According to r2SCAN, Al1 In2 N4 Y1 in I4/mmm has a CBM effective mass of 0.12 m₀. According to HSE06, Ag1 Cu1 Ge1 Hg1 Se4 in Ama2 (remark: doubtful: it includes the strain energy of another functional's geometry) has an enthalpy of formation of -0.22 eV/atom. According to TASK, Ge1 I6 Mn2 in P-31m has a total magnetic moment per atom of 1.11 Bohr magnetons per atom. According to r2SCAN, Co2 Cr1 N1 Ni1 in P4/mmm (remark: doubtful) has a V/N of 10.5 A^3/atom. According to r2SCAN, Cu1 Ga2 Mn1 Pd4 in P4/mmm (at 1.5 GPa) has a D(E) averaged from about 0.4 eV below to about 0.4 eV above EF of 0.350 states/eV per atom and a largest on-site spin moment of 3.941 μB. According to HSE06, Au1 Cu1 In2 in P-6m2 has a D(E) averaged from about 0.2 eV below to about 0.2 eV above EF of 0.281 states/eV per atom. At the PBEsol level, Ag1 O6 Ru1 Ta1 in P312 shows a D(E) averaged from about 0.2 eV below to about 0.2 eV above EF of 0.456 states/eV per atom, a spin polarization near the Fermi level of 17.20 % and a largest on-site spin moment of 1.173 μB. At the PBEsol level, Fr2Ni2Br3Cl3 in R-3m (on the lattice of Fr2Pd2Br3Cl3) shows a D(E) averaged from about 0.2 eV below to about 0.2 eV above EF of 0.546 states/eV per atom, a spin polarization near the Fermi level of -33.73 % and a largest on-site spin moment of 0.356 μB. At the LDA level, Cr1 O2 Zn1 in R-3m (cell parameters taken from MoZnO2) shows a total magnetic moment per atom of 0.59 Bohr magnetons per atom. According to optB88-vdW, Bi2 Zn1 in P-3m1 has a mean carrier speed at the Fermi energy of 6.993 10⁵ m/s. At the TASK level, Pb1 Te1 in P63/mmc (uniaxial strain ε = +1% along [0001]) shows a median photon energy of the optical transitions of 3.357 eV. At the mBEEF level, B2 Fe1 W1 in Pnma shows a D(E) averaged from about 0.4 eV below to about 0.4 eV above EF of 0.420 states/eV per atom.